Computed values

| compound | system | functional | remark | result |
|---|---|---|---|---|
| Mo(CO)₆* splitting into Mo(CO)₅* and CO* on the (112) facet of tetragonal MoSi₂, Si-terminated, with 4.8 I per nm² preadsorbed | in-plane cell area 1.65 nm² | RPBE//rev-vdW-DF2 | the reactant is unbound in this method, so this means little | activation barrier from the adsorbed reactant 1.53 eV |
| H₂* → 2 H* on acac-precovered Mo(110) (1.7 acac/nm²) | 1.75 nm² cell, acac: acetylacetonate | RPBE//rev-vdW-DF2 | the search may have missed a lower arrangement of the layer | activation barrier from the adsorbed reactant 0.08 eV; reverse activation barrier from the separately adsorbed products 1.27 eV; energy of the transition state relative to the gas-phase reactant -0.09 eV |
| *Hf(NH₂)F₂ → *Hf(NH)F₂ + *H on the Hf/N-terminated HfN(100) facet | - | r2SCAN+rVV10//rev-vdW-DF2 | the same calculation in rev-vdW-DF2 missed its lab check; the barrier may be too low, as DFT didn't follow the whole path | activation barrier from the adsorbed reactant 0.84 eV |
| IrCl(ads) → Ir(ads) + Cl(ads) on N-covered Ir(111) (3.9 N atoms/nm²) | in-plane cell area 1.03 nm² | optB88-vdW//rev-vdW-DF2 | the same calculation in rev-vdW-DF2 missed its lab check on clean surfaces' barriers | activation barrier from the adsorbed reactant 1.36 eV; reverse activation barrier from the separately adsorbed products 0.36 eV; energy of the transition state less that on the clean surface, both relative to the gas 0.80 eV |
| N₂H₄* → NH₂NH* + H* step on ruthenium(0001) carrying 3.1 preadsorbed N,N'-dimethylacetamidinate (Me-amd) ligands per nm² | 1.59 nm² cell, Me-amd: N,N'-dimethylacetamidinate | rev-vdW-DF2 | this method missed its lab check on clean surfaces' barriers | activation barrier from the adsorbed reactant 0.77 eV; reverse activation barrier from the separately adsorbed products 1.62 eV |
| the reaction Rh(acac)3* → Rh(CH3C(O)CHC(CH2)O)(acac)2* + H* on Rh(111) precovered with 15.9 Zn per nm² | 1.57 nm² cell, acac: acetylacetonate | r2SCAN+rVV10//rev-vdW-DF2 | the same calculation in rev-vdW-DF2 missed its lab check on clean surfaces' barriers; the slab's lower magnetic state isn't used | activation barrier from the adsorbed reactant 1.54 eV; energy of the transition state relative to the gas-phase reactant 0.89 eV |
| surface reaction Al(N(CH₃)₂)(ads) → Al(ads) + N(CH₃)₂(ads) on NiAl(100) with Al termination | - | r2SCAN+rVV10//rev-vdW-DF2 | the same calculation in rev-vdW-DF2 missed its lab check | activation barrier from the adsorbed reactant 0.95 eV |
| reaction AlH(N(CH3)2)2* → AlH(N(CH3)2)* + N(CH3)2* on Al-terminated D023-ZrAl3(110) | - | rev-vdW-DF2 | this method missed its lab check | activation barrier from the adsorbed reactant 0.88 eV; energy of the transition state relative to the gas-phase reactant -2.17 eV |
| CH₃CH₂NCH₂(ads) → CH₂CH₂NCH₂(ads) + H(ads) on Al-terminated Ni₂Al₃(101̄1) | - | RPBE//rev-vdW-DF2 | - | activation barrier from the adsorbed reactant 1.91 eV; energy of the transition state relative to the gas-phase reactant 0.21 eV |
| CoH(PF₃)₄* → Co(PF₃)₄* + H* on Cl-precovered, Si-terminated CoSi₂(111) (5.4 Cl/nm²) | in-plane cell area 1.49 nm² | rev-vdW-DF2 | this method missed its lab check on clean surfaces' barriers; only an estimate, as no saddle converged | activation barrier from the adsorbed reactant 0.74 eV; energy of the transition state relative to the gas-phase reactant -0.01 eV; energy of the transition state less that on the clean surface, both relative to the gas -0.34 eV |
| the reaction Rh(CH2CHCH2)(CO)2* → Rh(CO)2* + CH2CHCH2* on Si-terminated MnP-type RhSi(011) (axes b < a < c) precovered with 3.8 N(CH3)2 per nm² | 1.58 nm² cell | optB88-vdW//rev-vdW-DF2 | the same calculation in rev-vdW-DF2 missed its lab check on clean surfaces' barriers; the saddle is mainly another motion than the bond's breaking | activation barrier from the adsorbed reactant 0.59 eV; energy of the transition state relative to the gas-phase reactant -1.56 eV; energy of the transition state less that on the clean surface, both relative to the gas 1.12 eV |
| elementary step HI* → H* + I* on the (110) surface of IrAl terminated by both Al and Ir, pre-covered with 4.9 I per nm² | in-plane cell area 1.02 nm² | optB88-vdW//rev-vdW-DF2 | the same calculation in rev-vdW-DF2 missed its lab check on clean surfaces' barriers | activation barrier from the adsorbed reactant 0.16 eV; reverse activation barrier from the separately adsorbed products 1.20 eV |
| decomposition of adsorbed Al(CH₃)₂F to adsorbed Al(CH₃)F and adsorbed CH₃ on Al/Ru-terminated RuAl(110) | - | optB88-vdW//rev-vdW-DF2 | the same calculation in rev-vdW-DF2 missed its lab check | activation barrier from the adsorbed reactant 0.02 eV; energy of the transition state relative to the gas-phase reactant -1.76 eV |
| the reaction AlCpCl2* → AlCl2* + (Cp)* on Al/Co-terminated CoAl(110) | - | RPBE//rev-vdW-DF2 | an adsorbate's ring lies on the surface, and has nearly left its metal; may include the slab's own magnetism | activation barrier from the adsorbed reactant 0.42 eV |